Within rev-vdW-DF2, Rh(CH2CHCH)(a) → Rh(a) + CH2CHCH(a) on the (111) face of rhodium (remark: this method missed its lab check) is found to have an ETS − EIS, with the adsorbed reactant as initial state of 0.57 eV.

cyclo[CH2CHCHCHCHCH](ad) → C6H6(ad) + H(ad) on copper (111) was studied in r2SCAN+rVV10//rev-vdW-DF2 (remark: the same calculation in rev-vdW-DF2 missed its lab check), where its ETS − EIS, with the adsorbed reactant as initial state equals 0.74 eV.